Simulation summary

crystal & symmetry & case & functional & remark & result \\
\hline
SiH3SiH2SiH2 adsorbed on Ru/Si-terminated CsCl-type RuSi(110) precovered with 12.3 O per nm² & - & 0.97 nm² cell & RPBE//rev-vdW-DF2 & the same calculation in rev-vdW-DF2 missed its lab check on clean surfaces; the surface itself rearranges; the layer rearranges into a lower form than its reference; the search may have missed a lower arrangement of the layer; may include a further rebuilding of the surface & formation energy relative to SiH4(g) and H2(g) 0.89 eV \\
a-In-Zn-O (cation ratio In:Zn = 2:1) & - & O atom (neighbours Zn at 2.04 Å (which has 4 O), In at 2.17 Å (5 O), In at 2.18 Å (5 O), In at 2.50 Å (5 O); 2.21 Å from the defect) at an O vacancy (charge +2; the missing O was bonded to 3 In and 1 Zn; nearest metals Zn at 2.1 Å, In at 2.4 Å, In at 2.5 Å, In at 3.0 Å and Zn at 3.7 Å) & r²SCAN ΔSCF & not checked against measurements; a learned potential made the glass; includes a lasting rearrangement of the glass; without the cell's charged background, about 0.2 eV higher per unit of positive charge & ΔBE(O 1s) relative to the O mean in the defect-free film 0.14 eV \\
a-In-Ga-O (cation ratio In:Ga = 1:1) & - & O atom (bonded to 1 In and 3 Ga; 2.56 Å from the defect) at an O vacancy holding one H (charge -1; as H on metal; the missing O was bonded to 1 In and 2 Ga; nearest metals Ga at 1.6 Å, Ga at 1.6 Å, In at 2.3 Å, In at 3.4 Å and Ga at 3.6 Å) & r2SCAN & such values missed their lab check; a learned potential made the glass; metals trap two of the electrons, and in HSE06 such forms are almost never as stable as charge +1; the sign means little, as η is near 1 & oxygen-17 quadrupolar coupling C_Q 3.04 MHz; quadrupolar asymmetry parameter ηQ 0.98 \\
bare Ta(110) & - & Si atom (bonded to 2 N and 2 C) of intact adsorbed SiMe2(NMe2)2, coverage 0.81 per nm² & r²SCAN+rVV10 & at best metastable, as a reacted form is lower & interatomic distance between bonded Si and N atoms 1.81 Å; length of the shortest silicon–carbon bond 1.86 Å; length of the longest silicon–carbon bond 1.88 Å; perpendicular height above the outermost heavy atom of the adsorbate-free substrate 3.4 Å \\
gas-phase oxidative addition Ru(PhEt) + CH4 → RuH(PhEt)(CH3) & - & PhEt: ethylbenzene & ωB97M-V//ωB97X-D3(BJ) (ωB97X-V for some structures) & this method missed its lab check on transition metals' reaction enthalpies & heat of reaction ΔH at 298 K -75.2 kJ/mol; Gibbs free energy of the products relative to the reactants at 100 °C and 1 bar -18.2 kJ/mol; Gibbs free energy of the products relative to the reactants at 200 °C and 1 bar -2.8 kJ/mol; Gibbs free energy of the products relative to the reactants at 300 °C and 1 bar 12.4 kJ/mol; Gibbs free energy of the products relative to the reactants at 400 °C and 1 bar 27.3 kJ/mol \\
bare (010)-oriented β-Ga2O3 surface & - & surface Ga atom (bonded to 3 O, and to O of the adsorbate; 0.2 Å below the adsorbate-free surface's top heavy atom) beside reacted MoO2Cl2 (split into ClMoO2 (on Ga and O) and Cl (on Ga)), θ = 0.73 nm⁻² & r²SCAN ΔSCF on r²SCAN+rVV10 geometries & its lab check passed, but had no case like this; the surface is metastable, as it has a lower form; its calibration, in a metal, may not carry over; other products may be lower & Ga 2p3/2 core ionization energy (relative to the vacuum level of the surface with no adsorbate, calibrated using one experimental peak) 1122.97 eV \\
fluorinated anatase TiO2(001), with 4.7 terminal F per nm², after adsorbing 6.2 HF per nm² & - & removal of one surface atom as TiF4(g), 1.28 nm² cell & r²SCAN+rVV10 & not checked against measurements; a rebuilt layer, which a real surface needn't reach; an upper bound & lowest-energy removal cost among the sites examined, any ligands taken off the surface 2.98 eV \\
Al(C2H5)2 adsorbed on the Al/Ru termination of RuAl(110) & - & - & RPBE//rev-vdW-DF2 & the same calculation in rev-vdW-DF2 missed its lab check & E_form (ref. Al(s), CH4(g), H2(g)) 2.27 eV \\
a-Ga-Zn-O (cation ratio Ga:Zn = 1:1) & - & O atom (bonded to 2 Ga and 2 Zn; 3.87 Å from the defect) at interstitial H (charge +1; as a hydroxyl; nearest metals Zn at 2.4 Å, Ga at 2.4 Å, Zn at 2.4 Å, Ga at 2.6 Å and Zn at 3.0 Å) & r2SCAN & such values missed their lab check; a learned potential made the glass & oxygen-17 quadrupolar coupling C_Q -2.39 MHz; quadrupolar asymmetry parameter ηQ 0.86 \\
dissociation of adsorbed SiH2Cl2 into SiH2Cl* and Cl* on the Co/Si-terminated (100) surface of CoSi at a Cp precoverage of 1.9 nm⁻² & - & 1.56 nm² surface supercell & r²SCAN+rVV10//rev-vdW-DF2 & the same calculation in rev-vdW-DF2 missed its lab check on clean surfaces' barriers; the barrier may be too high, as the path starts above the reactants' lowest state; the slab's lower magnetic state isn't used & forward barrier Ea,fwd, referenced to the adsorbed reactant 0.51 eV; activation energy of the reverse reaction from the separately adsorbed products 0.65 eV; apparent activation barrier, referenced to the gas-phase reactant -1.56 eV \\
amorphous In-Ga-Zn-O (In:Ga:Zn = 1:3:6) & - & O atom (neighbours Ga at 1.83 Å (which has 4 O), Zn at 1.90 Å (4 O), Zn at 2.08 Å (4 O); 2.6 Å from the defect) at an O vacancy with one H 2.5 Å away (charge -1; as H on metal; the missing O was bonded to 1 Ga and 2 Zn; the metals nearest to the vacant site are Zn at 1.3 Å, Ga at 1.7 Å, Ga at 2.8 Å, Zn at 2.9 Å and Zn at 3.4 Å) & LAK ΔSCF on r²SCAN geometries & not checked against measurements; a learned potential made the glass; metals trap two of the electrons, and in HSE06 such forms are almost never as stable as charge +1; without the cell's charged background, about 0.2 eV higher per unit of positive charge & ΔBE(O 1s) relative to the O mean in the defect-free film -0.52 eV \\
reaction chd* → cyclo[CH2CHCHCHCHCH]* + H* on Mo(110) precovered with 2.3 acac per nm² & - & 1.75 nm² cell, acac: acetylacetonate, chd: 1,3-cyclohexadiene & r²SCAN+rVV10//rev-vdW-DF2 & the same calculation in rev-vdW-DF2 missed its lab check on clean surfaces' barriers; the layer has a lower arrangement that the search missed; the clean surface's cell may differ in width & change in transition-state energy from the clean surface, with both energies relative to the gas 1.16 eV \\
the aqueous cleavage of the Si-F bond of Si(OH)3-F by acid hydrolysis with H3O⁺ & - & 1 further explicit water, etchant at 1 mol/L, associative path & DLPNO-CCSD(T)/CBS//B3LYP-D4 plus ωB97M-V/SMD solvation & this method missed its lab check; the change with temperature is unreliable; with so few waters the barrier may be far off & log10 of the Eyring rate constant per bond (s⁻¹) at 80 °C and 1 M etchant -5.8; log10 of the Eyring rate constant per bond (s⁻¹) at 160 °C and 1 M etchant -3.7 \\
short-circuited TiN(111)/Pca2_1-Hf0.5Zr0.5O2(001)/TiN(111) heterostructure with each electrode terminated by its Ti plane & - & 8 cation planes thick, ordered alloy, rock-salt TiN strained to fit the film, abrupt single-domain model, polarization counted from cubic fluorite, polarized from bottom to top, with one added O atom between cation planes 4 and 5 from the bottom, one per 79 Å², neutral cell, planes counted from the interface that the polarization points away from & r²SCAN+rVV10 & not checked against measurements; the added atom left the layer that it was put in; the film became distorted at an interface & layer-projected DOS at the Fermi energy, cation layer 1 0.23 per eV per cation; layer-projected DOS at the Fermi energy, cation layer 2 0.013 per eV per cation; layer-projected DOS at the Fermi energy, cation layer 3 0.0018 per eV per cation; layer-projected DOS at the Fermi energy, cation layer 4 0.00028 per eV per cation; layer-projected DOS at the Fermi energy, cation layer 5 0.0011 per eV per cation; layer-projected DOS at the Fermi energy, cation layer 6 0.013 per eV per cation \\
V_Si-3H complex near the HfO2/Si(001) interface & - & depth 3.1 Å in the Si, upper (001) face against HfO2, interface 1 & HSE06 & one site in one model; this method missed its lab check & ε(+1/0) − E_VBM, Si 0.28 eV; ε(0/-1) − E_VBM, Si 0.96 eV \\
Sc diffusion along the (11-21)[1-100] symmetric tilt grain boundary in hcp Ru & - & - & r2SCAN & this method missed its lab check & activation energy for diffusion along [1-100] (including any defect formation energy) 3.24 eV; activation energy for diffusion along [11-2-6] (including any defect formation energy) 3.24 eV; activation energy in the easiest direction minus the bulk value -1.57 eV; Qgb − Qv + E_seg (minimum over directions, E_seg < 0 for segregation) -2.16 eV \\
GaN(10-10), with one F on each top Ga and one H on each top N, after replacing 1.0 N per nm² by 3 F each & - & reaction N(surface) + 3 HF(g) → 3 F(surface) + NH3(g), 0.99 nm² cell & HSE06//r²SCAN+rVV10 & not checked against measurements; a rebuilt layer, which a real surface needn't reach & avg. reaction energy, zero to current coverage -0.54 eV \\
AlN (aluminum nitride) & - & lithium–yttrium complex (LiAl–YAl), charge -1, spin 1/2, about Cs symmetry, nucleus: Al with 4 N at 1.84 to 1.91 Å, 4.67 Å from the atom with the most spin, mean of 2 alike & DD-PBE0 on HSE06 geometries & the isotropic part lacks core polarization & ²⁷Al Fermi contact coupling A_iso 1.80 MHz; b(²⁷Al) = (A∥ − A_iso)/2 0.99 MHz \\
α-In2Se3-structured In2S3 bilayer, face to face through the fourfold sides, AcBbA BcCaB → AcBbA CaAbC sliding & - & layers pressed together at 1 GPa, registry given from bottom to top, anions as capital letters & rev-vdW-DF2 & not checked against measurements; a layer's own planes slip at some shifts, so it may keep its form only by symmetry & lattice constant set equal to that of the freestanding monolayer 3.891 Å; change in the vacuum-to-vacuum electric potential difference, top minus bottom -26.3 mV; out-of-plane 2D switchable polarisation (magnitude of ΔPz/2) 0.116 pC/m; maximum interlayer shear stress 541 MPa \\
β-Si3N4(0001) with 6.0 NH2/nm² and 6.0 NH/nm² & - & band of the antisymmetric Si-N stretch of N bonded to Hf and three Si (mixed with the skeletal bend at Si bonded to four N; the higher in wavenumber of 2 such; 4 modes per cell) at the reacting site after the step N-Hf(NH2)(NMe2)2* + NH3 → N-Hf(NH2)2(NMe2)* + HNMe2 (earlier: Hf(NMe2)4 binds at N-H and loses NMe2 as HNMe2, then NH3 replaces the grafted group's NMe2 with NH2, releasing HNMe2), 1.5 nm² supercell & PBEsol & another conformer than in r2SCAN+rVV10; the product may have lower forms & average bond length for the stretching mode 1.734 Å \\
amorphous In-Ga oxide (In:Ga = 2:1) & - & O atom (neighbours Ga at 1.92 Å (which has 5 O), In at 2.04 Å (5 O), In at 2.13 Å (5 O)), defect-free, quenched sample 3, 1 eV broadening, energy scale calibrated to ZnO's measured peak & r²SCAN with half a core hole & such values missed their lab check; a learned potential made the glass & energy position of peak 5 of 5 in the O K-edge X-ray absorption near-edge structure 546.6 eV \\
the gas-phase protolysis Ir(CH2CHCHCH2)Cp + HCOOH → Ir(CH2CHCHCH2)(HCOO) + CpH & - & - & transition-state theory with Eckart tunneling on ωB97M-V//ωB97X-D3(BJ) & this method missed its lab check on rates & log10 k at 100 °C (high-pressure limit, k in cm³ molecule⁻¹ s⁻¹) -34.5; log10 k at 200 °C (high-pressure limit, k in cm³ molecule⁻¹ s⁻¹) -30.4; log10 k at 300 °C (high-pressure limit, k in cm³ molecule⁻¹ s⁻¹) -27.6; log10 k at 400 °C (high-pressure limit, k in cm³ molecule⁻¹ s⁻¹) -25.6 \\
HfZrO4 (HZO) & Pc & gallium–yttrium complex (GaHf–YHf), polar orthorhombic phase, Hf and Zr in alternate (001) planes, charge -1, spin 1/2, about C1 symmetry, nucleus: O with 1 Ga at 1.95 Å, 1 Zr at 2.27 Å and 1 Y at 2.52 Å, with the most spin & r²SCAN on HSE06 geometries & a lower, rearranged state exists; in a test radical the isotropic part was over 25% off the all-electron value & Fermi contact hyperfine coupling a_iso of ¹⁷O -83.3 MHz; anisotropic part b of the ¹⁷O hyperfine interaction (A∥ = a_iso + 2b) -95.9 MHz \\
the reaction Ir(acac)(CO)* → Ir(acac)* + CO* on Si-terminated IrSi(011) (axes b < a < c) & - & acac: acetylacetonate & harmonic transition-state theory on r²SCAN+rVV10//rev-vdW-DF2 & the same calculation in rev-vdW-DF2 missed its lab check on barriers & log10 of the forward rate constant in s⁻¹ at 200 °C -4.9; log10 of the forward rate constant in s⁻¹ at 300 °C -1.8; log10 of the forward rate constant in s⁻¹ at 400 °C 0.3; log10(k_rev/s⁻¹) at 300 °C, per site at unit coverages 8.6 \\
one indium atom incorporated on the aluminum sublattice in the outermost plane of the aluminum-terminated (100) face of NiAl & - & - & r²SCAN+rVV10 on rescaled rev-vdW-DF2 geometries & the same calculation in rev-vdW-DF2 missed its lab check on pure metals; the clean slab may be magnetic; run without spin, though it may be magnetic & substitutional impurity formation energy (μ_In set by gaseous InH3 minus 3/2 H2, μ_Al by bulk solid Al) -1.92 eV \\
MgO (magnesium oxide) & - & boron–hydrogen complex (B(Mg)–H(i)), q = +1, S = 1/2, approximate Cs symmetry & DD-PBE0 on HSE06 geometries & this charge is never the stable one & total spin-up minus spin-down population of the B atoms 0.34 electrons; total spin-up minus spin-down population of the H atoms 0.27 electrons; total spin-up minus spin-down population of the Mg atoms 0.03 electrons; total spin-up minus spin-down population of the O atoms 0.37 electrons \\
amorphous In-Ga-Zn-O (In:Ga:Zn = 1:3:2) & - & Zn atom (bonded to 3 O; 3.14 Å from the defect) at an O vacancy holding one H (charge -1; as H on metal; the missing O was bonded to 2 In, 1 Ga and 1 Zn; nearest metals Ga at 2.1 Å, In at 2.2 Å, Zn at 2.2 Å, In at 2.4 Å and Zn at 3.2 Å) & HSE06 on r²SCAN geometries & such values missed their lab check; a learned potential made the glass; it may ionize in a larger cell; metals trap two of the electrons, and in HSE06 such forms are almost never as stable as charge +1; the sign means little, as η is near 1 & ⁶⁷Zn quadrupolar coupling constant C_Q -48.7 MHz \\
4H-silicon carbide & P63mc & sulfur–carbon complex (S(C)–C(i)), at the h site of C, total magnetic moment 1 μ_B for q = +1 and 0 μ_B for q = 0, metastable configuration for q = +1 & r²SCAN + one-dimensional multiphonon theory with HSE06 coupling & it has rearranged away from the named sites; such values missed their lab check badly, and real capture can be far faster & σp (direct multiphonon, 300 K, q = 0) 1.3e-15 cm² \\
amorphous In-Ga-Zn-O (In:Ga:Zn = 2:1:3) & - & In atom (bonded to 5 O; to 6 O without the defect; 2.49 Å from the defect) at an O vacancy holding two H (charge +2; as one H on metal and a hydroxyl; the missing O was bonded to 4 In; nearest metals In at 2.2 Å, In at 2.2 Å, In at 2.5 Å, Zn at 3.0 Å and In at 3.1 Å) & r2SCAN & not checked against measurements; a learned potential made the glass; includes a lasting rearrangement of the glass; without the cell's charged background, about 0.2 eV higher per unit of positive charge; with the core hole its sign may differ & initial-state ΔBE(In 1s) vs. the In mean in the defect-free film 0.06 eV; defect-induced initial-state shift in the In 1s binding energy of the same atom 0.22 eV \\
baddeleyite (zirconia) & - & hafnium–nitrogen complex (HfZr–NO), charge +4, at a 3-fold site of O, C1 symmetry, local vibrational mode: the 2nd highest of 2, an asymmetric O-N-O stretch & PBEsol at r²SCAN's lattice & its lab check passed, but had no case like this & mode frequency (harmonic) 942 cm^-1 \\
the reaction Ir(hfac)(CO)2* → Ir(hfac)(CO)* + CO* on Ir(111) precovered with 7.4 Si per nm² & - & 1.61 nm² cell, hfac: hexafluoroacetylacetonate & rev-vdW-DF2 & this method missed its lab check on clean surfaces' barriers; the barrier may be too high, as the path starts above the reactants' lowest state & apparent activation barrier, referenced to the gas-phase reactant -1.62 eV \\
bare InN(10-10) & - & reaction GeH4(g) → GeH3* + H* (dissociative adsorption; GeH3 goes to the N atom and H to the In atom) at two top atoms that face each other across a trough (bare In and bare N), surface cell area 1.61 nm² & transition-state theory on r²SCAN+rVV10 & this method missed its lab check on barriers & log₁₀ of the rate of crossing the barrier from the gas, per free site, in s⁻¹, at p = 1 Torr and T = 400 °C 4.3; log₁₀ of the rate of crossing the barrier from the gas, per free site, in s⁻¹, at p = 1 Torr and T = 550 °C 4.0; log₁₀ of the rate of crossing the barrier from the gas, per free site, in s⁻¹, at p = 1 Torr and T = 700 °C 3.8; log10 k_ads→TS (k in s⁻¹) at 400 °C 10.5; log10 k_ads→TS (k in s⁻¹) at 550 °C 10.7; log10 k_ads→TS (k in s⁻¹) at 700 °C 10.8 \\